bare AlN (10-10) substrate, C atom (in C4F3; bonded to F and 2 C) of reacted hexafluorobutadiene (split into 3 × F (on Al) and C4F3 (on Al and N)), coverage = 1.08/nm2 by r²SCAN+rVV10 (remark: other products may be lower) → internuclear distance of the carbon-fluorine bond 1.33 Å, smallest bond length d(C–C) 1.36 Å, longest C–C bond 1.45 Å, Δz above the uppermost heavy atom of the adsorbate-free surface 2.3 Å
the reaction CH2CHCH* → CHCHCH* + H* on Al/Cu-terminated η2-CuAl(001) (axes b < c < a) by r²SCAN+rVV10//rev-vdW-DF2 (remark: the same calculation in rev-vdW-DF2 missed its lab check) → activation barrier relative to the adsorbed reactant 1.20 eV
reaction of SiCl₄ with CH₃CH₂OH to form SiCl₃OCH₂CH₃ and HCl in the gas phase by transition-state theory with Eckart tunneling on r²SCAN-D4//ωB97X-D3(BJ) (remark: the same calculation in ωB97M-V missed its lab check on rates; part of the path wasn't followed, so the barrier may be higher) → log10 of the high-pressure-limit rate constant (cm³ molecule⁻¹ s⁻¹) at 100 °C -22.3, log10 of the high-pressure-limit rate constant (cm³ molecule⁻¹ s⁻¹) at 200 °C -20.7, log10 of the high-pressure-limit rate constant (cm³ molecule⁻¹ s⁻¹) at 300 °C -19.6, log10 of the high-pressure-limit rate constant (cm³ molecule⁻¹ s⁻¹) at 400 °C -18.8
amorphous InGaO_x (In/Ga = 1/2), O atom (bonded to 3 Ga at 1.86 to 1.97 Å), defect-free quenched configuration #8 by r2SCAN meta-GGA (remark: such values missed their lab check; a learned potential made the glass) → electric quadrupole coupling constant C_Q of the O-17 nucleus 5.63 MHz, quadrupole asymmetry parameter η 0.65
formation of MoH(CH₃O)Br₄ from MoBr₄ and CH₃OH by gas-phase oxidative addition by PBE0-D3(BJ)//ωB97X-D3(BJ) (remark: the same calculation in ωB97M-V missed its lab check on transition metals' reaction enthalpies) → ΔH_rxn at 298 K 101.9 kJ mol⁻¹
amorphous InGaZnO₄ quenched at 270 K/ps, In atom (neighbours O at 2.05, 2.06, 2.12, 2.27 and 2.33 Å; nearest metal In at 3.28 Å; 6.58 Å from the defect) at an O vacancy holding one H (charge 0; as H on metal; the missing O was bonded to 2 In and 1 Zn; nearest metals In at 2.0 Å, Zn at 2.1 Å, In at 2.6 Å, Ga at 3.2 Å and Ga at 3.3 Å) by HSE06 on r²SCAN geometries (remark: a learned potential made the glass; it may ionize in a larger cell; this form is never the stable one in HSE06) → s-projected atomic spin population (PAW sphere) 0.011 electrons, p-projected spin density integrated over the atomic PAW sphere 0.004 electrons, spin-up minus spin-down d occupation in the atom's PAW sphere 0.000 electrons
the aqueous oxidation of the Si-Si bond of SiH(SiH3)2-SiH3 (a cluster model of silicon) by H2O2, 1 further explicit water, etchant at 1 mol/L, multistep oxidation by PBE0-D3(BJ)/SMD//B3LYP-D4 (remark: this method missed its lab check) → Gibbs free energy barrier at 25 °C (largest rise from the reactants or any preceding minimum) 142.1 kJ mol⁻¹, log10(k_Eyring/s⁻¹) per bond at 25 °C with 1 mol/L etchant -12.1
Nb-doped KTaO₃ perovskite (6 Nb replacing Ta per 8 f.u.), single SQS, zero stress, space group Cm by r²SCAN+rVV10 (remark: not checked against measurements; one mode may be slightly unstable) → effective number of neighbours coordinating niobium 5.5, max. Nb displacement from ideal site 0.17 Å, average bond length dav of Ta 1.990 Å, shortest Ta–ligand distance 1.936 Å, effective number of neighbours coordinating tantalum 5.8, max. Ta displacement from ideal site 0.10 Å